Computed values

| compound | symmetry | method | remark | ΔH_mix relative to TeO2 (P41212) and SeO2 (P41212) [meV per atom] |
|---|---|---|---|---|
| TeSe3O8 | C2 | PBEsol | doubtful: the cell and its end members may not have kept one structure | -7.4 |